First-principles data

Q: What does r2SCAN on HSE06 geometries give for the (La(Zr)–Vac(O)) defect complex in monoclinic ZrO2 (#14) (charge 0, spin 1/2, on the O site with 3 Zr at a mean 2.09 Å, about C1 symmetry, nucleus: Zr with 6 O at 2.07 to 2.17 Å, 3.6 Å from the atom with the most spin) (remark: hardly checked against measurements for such a metal; the orbital term is left out, and may be large; the isotropic part lacks core polarization; in a test radical the isotropic part was over 25% off the all-electron value)?
A: The anisotropic component (A∥ − A_iso)/2 of the ⁹¹Zr hyperfine tensor is -12.5 MHz.

Q: What does r2SCAN on HSE06 geometries give for the (Al(Hf)–Y(Hf)) defect complex in ordered Hf0.5Zr0.5O2 (#7) (polar orthorhombic phase, Hf and Zr in alternate (001) planes, charge -1, spin 1/2, about C1 symmetry, nucleus: Zr with 7 O at 2.02 to 2.33 Å, 2.33 Å from the atom with the most spin) (remark: this charge is never the stable one; the isotropic part lacks core polarization; in a test radical the isotropic part was over 25% off the all-electron value)?
A: The anisotropic component (A∥ − A_iso)/2 of the ⁹¹Zr hyperfine tensor is -0.31 MHz.